We ran r2SCAN on In1 Pd5 Y12 (space group Immm, No. 71) and found that its field gradient Vzz (In) is 5.17 ×10²¹ V/m², its field gradient's asymmetry (In) is 0.02, its quadrupole coupling size (In) is 96.5 MHz and its highest NQR line (In) is 16.1 MHz.